* F6 Fe1 Fr3 (space group Fm-3m, cubic), (110) surface, film 6.8 angstroms in thickness: HSE06 calculated E_gap 5.34 eV
* HfPdCu (space group I4mm), (110) surface, 14.3 Å film: HSE06 calculated E_gap 0.00 eV
* Rh1 Ru1 Ti1 Zn1 (space group F-43m, cubic), (110) surface, film 10.6 angstroms in thickness: HSE06 calculated E_gap 0.00 eV
* HgGa2Se2 (space group C2/m), (010) surface, 5.6 Å film: GW (G0W0 from r²SCAN) calculated E_gap 2.50 eV
* Ge1 Ru3 Si2 Ta3 (space group P-62m, hexagonal): LAK calculated E_gap 0.00 eV
* La2LuScO6 (space group P-6m2), (11-20) surface, 5.6 Å film: HISS calculated E_gap 4.44 eV
* Cd1 Hg3 Mg1 O5 (space group Cm, monoclinic): HSE06 calculated E_gap 0.00 eV
* ZrNiGe half-Heusler, (110) surface, film 4.1 angstroms in thickness: r2SCAN calculated E_gap 0.32 eV
* WRu2Si (space group P4/mmm), (110) surface, 6.0 Å film: HSE06 calculated E_gap 0.00 eV
* Co4 Fe1 Ir1 (space group Pmmm, orthorhombic), (110) surface, film 4.1 angstroms in thickness: HSE06 (remark: not the ground state) calculated E_gap 0.00 eV
* Ce1 Ni1 Zn1 (space group P-62m, hexagonal): PBEsol+SOC calculated E_gap 0.00 eV
* Co2 Ge2 Y1 (space group P4/nmm, tetragonal), (100) surface, film 6.0 angstroms in thickness: r²SCAN+rVV10 calculated E_gap 0.00 eV